a 3-atom Fe cluster on bare Ge(100), with buckled dimers (p(2×2)) (lowest form found, including any reaction with the surface) was studied in r²SCAN+rVV10 (remark: this method missed its lab check; may include a change of the surface itself; an atom lies within the surface; the lowest form lies wholly beneath the top layer; it reacts with the surface, and a lower structure may well be missing), where its cluster binding energy per atom vs. separated adatoms on the surface (positive = bound) equals -0.09 eV, its E/atom above the bulk metal equals 0.81 eV and its average energy per atom needed to remove all atoms of the cluster from the surface to vacuum as free atoms equals 4.07 eV.
Within r²SCAN+rVV10, a cluster of 5 zinc atoms on a bare (10-10)-oriented wurtzite ZnO substrate (most stable configuration found, no reaction with the surface) (remark: this method missed its lab check) is found to have a cluster binding energy per atom vs. separated adatoms on the surface (positive = bound) of 0.12 eV, a binding energy of one atom to the rest of the adsorbed cluster, relative to an isolated adatom (positive if bound) of 0.34 eV, an E/atom above the bulk metal of 0.47 eV, an average energy per atom needed to remove all atoms of the cluster from the surface to vacuum as free atoms of 1.21 eV and a reaction energy for dissociation into adsorbed fragments of 3 and 2 atoms of 0.90 eV.
Ti(0001)-supported Re6 cluster (most stable configuration found, no reaction with the surface) was studied in RPBE (remark: the same calculation in r2SCAN+rVV10 missed its lab check; a larger cell may hold a lower, longer shape; the slab's magnetism may be an artefact), where its cluster binding energy per atom vs. separated adatoms on the surface (positive = bound) equals 0.39 eV, its binding energy of one atom to the rest of the adsorbed cluster, relative to an isolated adatom (positive if bound) equals 0.53 eV, its E/atom above the bulk metal equals 0.76 eV, its average energy per atom needed to remove all atoms of the cluster from the surface to vacuum as free atoms equals 6.28 eV, its reaction energy for dissociation into adsorbed fragments of 4 and 2 atoms equals 0.95 eV and its reaction energy for dissociation into adsorbed fragments of 3 and 3 atoms equals 1.19 eV.
Within r²SCAN+rVV10, the clean Ta-terminated θ-TaN(0001) surface with an adsorbed Mn_4 cluster (most stable configuration found, no reaction with the surface) (remark: this method missed its lab check; the program warned about an electronic state; the slab's magnetism may be an artefact) is found to have a cluster binding energy per atom vs. separated adatoms on the surface (positive = bound) of 0.02 eV, a binding energy of one atom to the rest of the adsorbed cluster, relative to an isolated adatom (positive if bound) of -0.04 eV, an average energy per atom needed to remove all atoms of the cluster from the surface to vacuum as free atoms of 3.63 eV and a reaction energy for dissociation into adsorbed fragments of 2 and 2 atoms of 1.28 eV.
Co_6/TiN(111) with 1 ML O in the next-layer N sites and H bonded to 1/3 of the O (most stable configuration found, no reaction with the surface) was studied in RPBE (remark: the same calculation in r2SCAN+rVV10 missed its lab check; a larger cell may hold a lower, longer shape; rests on an intact structure that is metastable against reacting with the surface; a cluster changed between flat and heaped in this method; an idealized termination; the flat form isn't level), where its cluster binding energy per atom vs. separated adatoms on the surface (positive = bound) equals 1.49 eV, its binding energy of one atom to the rest of the adsorbed cluster, relative to an isolated adatom (positive if bound) equals 2.39 eV, its E/atom above the bulk metal equals 1.80 eV, its average energy per atom needed to remove all atoms of the cluster from the surface to vacuum as free atoms equals 2.55 eV, its reaction energy for dissociation into adsorbed fragments of 4 and 2 atoms equals 3.35 eV and its reaction energy for dissociation into adsorbed fragments of 3 and 3 atoms equals 3.49 eV.
Within RPBE, Bi_6 cluster on the clean TiC(100) surface (most stable configuration found, no reaction with the surface) (remark: the same calculation in r2SCAN+rVV10 missed its lab check; a larger cell may hold a lower, longer shape) is found to have a cluster binding energy per atom vs. separated adatoms on the surface (positive = bound) of 0.49 eV, a binding energy of one atom to the rest of the adsorbed cluster, relative to an isolated adatom (positive if bound) of 0.20 eV, an average energy per atom needed to remove all atoms of the cluster from the surface to vacuum as free atoms of 2.15 eV, a reaction energy for dissociation into adsorbed fragments of 4 and 2 atoms of -0.24 eV and a reaction energy for dissociation into adsorbed fragments of 3 and 3 atoms of -0.12 eV.
a 6-atom In cluster on monolayer 1T-SnS2 (lowest form found, unreacted with the surface) was studied in HSE06+D3(BJ)//r²SCAN+rVV10 (remark: the same calculation in r2SCAN+rVV10 missed its lab check; a larger cell may hold a lower, longer shape; rests on an intact structure that is metastable against reacting with the surface), where its cluster binding energy per atom vs. separated adatoms on the surface (positive = bound) equals 0.00 eV, its average energy per atom needed to remove all atoms of the cluster from the surface to vacuum as free atoms equals 2.34 eV and its reaction energy for dissociation into adsorbed fragments of 4 and 2 atoms equals 0.61 eV.
Within rev-vdW-DF2, a 3-atom In cluster on β-Si3N4(10-10) with 4.5 NH2 and 4.5 NH per nm² (lowest form found, unreacted with the surface) (remark: the same calculation in r2SCAN+rVV10 missed its lab check; the flat form isn't level) is found to have a cluster binding energy per atom vs. separated adatoms on the surface (positive = bound) of 0.62 eV and an average energy per atom needed to remove all atoms of the cluster from the surface to vacuum as free atoms of 1.41 eV.
Within rev-vdW-DF2, a 3-atom Ag cluster on monolayer MoSe2 (lowest form found, unreacted with the surface) (remark: the same calculation in r2SCAN+rVV10 missed its lab check; the program warned about an electronic state) is found to have a cluster binding energy per atom vs. separated adatoms on the surface (positive = bound) of 0.67 eV, a binding energy of one atom to the rest of the adsorbed cluster, relative to an isolated adatom (positive if bound) of 0.94 eV, an E/atom above the bulk metal of 1.40 eV and an average energy per atom needed to remove all atoms of the cluster from the surface to vacuum as free atoms of 1.36 eV.
Re_5 cluster on the clean RuAl(110) surface (most stable configuration found, no reaction with the surface) was studied in RPBE (remark: the same calculation in r2SCAN+rVV10 missed its lab check), where its cluster binding energy per atom vs. separated adatoms on the surface (positive = bound) equals 0.78 eV, its binding energy of one atom to the rest of the adsorbed cluster, relative to an isolated adatom (positive if bound) equals 0.79 eV, its E/atom above the bulk metal equals 1.40 eV, its average energy per atom needed to remove all atoms of the cluster from the surface to vacuum as free atoms equals 5.65 eV and its reaction energy for dissociation into adsorbed fragments of 3 and 2 atoms equals 1.61 eV.
Al_2 cluster on the clean GaN(10-10) surface (most stable configuration found, no reaction with the surface) was studied in r²SCAN+rVV10 (remark: this method missed its lab check; the intact adatom is only metastable), where its cluster binding energy per atom vs. separated adatoms on the surface (positive = bound) equals 0.31 eV and its binding energy of one atom to the rest of the adsorbed cluster, relative to an isolated adatom (positive if bound) equals 0.62 eV.
Within HSE06+D3(BJ)//r²SCAN+rVV10, Pt_4/m-HfO2(-111) with 2.3 terminal OH/nm² and 2.3 bridging OH/nm² (most stable configuration found, no reaction with the surface) (remark: the same calculation in r2SCAN+rVV10 missed its lab check) is found to have a cluster binding energy per atom vs. separated adatoms on the surface (positive = bound) of 0.33 eV and an average energy per atom needed to remove all atoms of the cluster from the surface to vacuum as free atoms of 3.86 eV.
Bi_5 cluster on the clean TaC(100) surface (most stable configuration found, no reaction with the surface) was studied in RPBE (remark: the same calculation in r2SCAN+rVV10 missed its lab check), where its cluster binding energy per atom vs. separated adatoms on the surface (positive = bound) equals -0.07 eV, its binding energy of one atom to the rest of the adsorbed cluster, relative to an isolated adatom (positive if bound) equals 0.07 eV, its average energy per atom needed to remove all atoms of the cluster from the surface to vacuum as free atoms equals 2.20 eV and its reaction energy for dissociation into adsorbed fragments of 3 and 2 atoms equals 0.20 eV.
Within DFT (PBEsol), In_6 cluster on the clean GaAs(110) surface (most stable configuration found, no reaction with the surface) (remark: the same calculation in r2SCAN+rVV10 missed its lab check; the flat form isn't level) is found to have a cluster binding energy per atom vs. separated adatoms on the surface (positive = bound) of 0.42 eV, an average energy per atom needed to remove all atoms of the cluster from the surface to vacuum as free atoms of 2.49 eV, a reaction energy for dissociation into adsorbed fragments of 4 and 2 atoms of 0.84 eV and a reaction energy for dissociation into adsorbed fragments of 3 and 3 atoms of 0.90 eV.
Within rev-vdW-DF2, a 4-atom Sb cluster on monolayer 1T-PtSe2 (lowest form found, unreacted with the surface) (remark: the same calculation in r2SCAN+rVV10 missed its lab check; the intact adatom is only metastable) is found to have a cluster binding energy per atom vs. separated adatoms on the surface (positive = bound) of 1.74 eV and a binding energy of one atom to the rest of the adsorbed cluster, relative to an isolated adatom (positive if bound) of 2.71 eV.
a 6-atom Cu cluster on bare monoclinic WO3(001) (lowest form found, unreacted with the surface) was studied in DFT (PBEsol) (remark: the same calculation in r2SCAN+rVV10 missed its lab check), where its cluster binding energy per atom vs. separated adatoms on the surface (positive = bound) equals -0.36 eV, its binding energy of one atom to the rest of the adsorbed cluster, relative to an isolated adatom (positive if bound) equals 0.16 eV, its E/atom above the bulk metal equals 0.90 eV, its average energy per atom needed to remove all atoms of the cluster from the surface to vacuum as free atoms equals 3.17 eV, its reaction energy for dissociation into adsorbed fragments of 4 and 2 atoms equals 0.29 eV and its reaction energy for dissociation into adsorbed fragments of 3 and 3 atoms equals 0.45 eV.